Computed values

crystal & space group & case & theory & remark & result & expt. \\
\hline
WMoSiGe3 & No. 8 & - & r²SCAN+SOC & - & density of states within about 0.4 eV of the Fermi level 0.176 states/eV per atom & - \\
PtNi2Ag3O6 & C2/m & (010) surface, 13.5 Å film & PBEsol & - & net moment 0.25 μB/atom & - \\
strontium calcium iridium silicide SrCaIr2Si2 & No. 99 & Ni substituting for Ir (NiIr), site fraction 1/8 & LDA & doubtful: it includes the strain energy of another functional's geometry & substitution energy 0.84 eV & - \\
(0 1 0)-oriented SrHN surface & No. 62 & 7.8 Å thick & HSE12 & doubtful: it includes the strain energy of another functional's geometry & surface energy 0.69 J/m2 & - \\
ZrPt2Se6 & P-3m1 & Ta substituting for Zr, 1 in 4 & r²SCAN+D3(BJ) & - & substitution energy 2.19 eV & - \\
lithium oxide Li2O & No. 136 & (0 0 1)-oriented surface, 10.7 Å thick & LDA & - & electron affinity 2.07 eV & - \\
SiN2 & No. 205 & Ti substituting for Si (TiSi), site fraction 1/16 & HSE06 & - & lattice constant a 4.450 Å; mean distance from the doped site to its 6 nearest neighbours 1.999 Å; change in volume per atom 1.945 % & - \\
Hf3S2SeTe3 & - & atomically thin sheet & HSE06 & - & calculated widest gap near the Fermi level 0.553 eV; calculated gap between filled and empty levels 0.553 eV & - \\
Pt2Cu3Zn3 intermetallic & No. 47 & - & r2SCAN & - & lattice constant a 3.761 Å; lattice constant b 3.799 Å; lattice constant c 7.354 Å & - \\
pyrite-type MgSe2 & Pa-3 & Br substituting for Se, 1 in 16 & PBEsol & - & substitution energy 0.02 eV & - \\
BaGa4 intermetallic & No. 139 & (1 0 0)-oriented surface, 6.8 Å thick & HSE06 & doubtful: it includes the strain energy of another functional's geometry & surface energy 0.75 J/m2 & - \\
Ru2NiAl2 intermetallic & No. 107 & (1 1 0)-oriented surface, 6.2 Å thick & HSE06 & - & work function 4.90 eV & - \\
magnesium zinc oxide MgZnO2 & No. 113 & - & PBEsol+D3(BJ) & - & calculated widest gap near the Fermi level 1.785 eV; calculated gap between filled and empty levels 1.785 eV & Mg0.5Zn0.5O (alloy): band gap = 4.5 eV (film) \\
Fe4Pt3Pd2 & C2/m & (100) surface, 8.0 Å film & r2SCAN & - & density of states within about 0.2 eV of the Fermi level 0.698 states/eV per atom; largest spin moment on one atom 3.514 μB & - \\
scandium manganese phosphide ScMn4P2 & No. 136 & - & r2SCAN & - & volume 12.0 Å³/atom & - \\
strontium calcium oxide Sr3CaO4 & No. 65 & P substituting for O (PO) (next to 2 Ca and 4 Sr), site fraction 1/16 & MACE-MPA-0+D3(BJ) (machine-learned potential) & - & substitution energy 6.23 eV & - \\
AlB5N6 & No. 5 & - & PBEsol & - & volume 6.6 Å³/atom & - \\
chalcopyrite CuGaTe2 & I-42d & Hf substituting for Ga, 1 in 8 & r2SCAN & - & lattice constant a 6.047 Å; lattice constant c 12.14 Å; mean distance from the doped site to its 4 nearest neighbours 2.755 Å; change in volume per atom 1.500 % & - \\
Ti2As & Pnma & Sn substituting for As, 1 in 8 & PET-MAD-S 1.6 (machine-learned potential) & - & substitution energy 2.23 eV & - \\
barium radium fluoride Ba3RaF8 & No. 221 & - & HSE06 & - & shear modulus (Hill average) 24.80 GPa; Young's modulus (Hill average) 64.85 GPa; energy of mixing from RaF2 and BaF2 in the Fm-3m structure 2.451 meV/atom; Poisson's ratio (Hill average) 0.307; longitudinal speed of sound in a polycrystal 4.080 km/s; transverse speed of sound in a polycrystal 2.151 km/s & - \\
vanadium sulfide V5S8 & No. 12 & Au substituting for S (Au_S) (site 2 of 3), site fraction 1/16 & r²SCAN+rVV10 & - & net spin moment of the cell 19 μB; largest spin moment on one atom 2.000 μB & - \\
TiSi3C4 & Cm & - & LDA & doubtful: it includes the strain energy of another functional's geometry & energy of formation -0.12 eV/atom & - \\
CrPS3Te & - & Co substituting for Cr (CoCr) in a sheet, site fraction 1/6 & PBEsol+DMFT & - & largest lasting moment of a d shell in the paramagnet 3.111 μB; largest instantaneous moment of a d shell 3.337 μB & - \\
BaSr2Fe2PbO9 & P-3m1 & - & TM & doubtful: it includes the strain energy of another functional's geometry & energy of formation -1.98 eV/atom & - \\
Hf2ZrS4Se2 & No. 8 & atomically thin sheet, 2 monolayers & r²SCAN+D3(BJ) & doubtful & ionization energy 6.24 eV & - \\
Cs2AgAuTe2 & P-6m2 & (11-20) surface, 9.5 Å film & LDA & - & ionization energy 4.21 eV & - \\
palladium telluride Pd7Te & No. 225 & neutral Te vacancy (VTe), 32-atom simulation cell & r2SCAN & - & density of states within about 0.4 eV of the Fermi level 1.274 states/eV per atom & - \\
HPb2PF10 & No. 2 & Ge substituting for Pb (GePb), site fraction 1/4 & rVV10 & - & substitution energy 1.05 eV & - \\
Y4Au4SiGe3 & No. 8 & - & PBEsol & - & volume 20.1 Å³/atom & - \\
SrRuNiSi2 & I-4m2 & (100) surface, 8.0 Å film & r2SCAN & - & surface energy 1.46 J/m2 & - \\
HfZr3Nb2V2N8 & No. 1 & - & HSE06 & doubtful: the cells may differ in a second way, such as a distortion that only some of them made, so their differences needn't come from the stated change & energy of mixing from Hf2NbVN4 and Zr2NbVN4 in the Cm structure -3.905 meV/atom & - \\
Rh6Bi3Te8Se & No. 1 & two solute atoms far from each other & r²SCAN+SOC & doubtful: it includes the strain energy of another functional's geometry & interaction energy of the pair (negative for attraction) -0.021 eV & - \\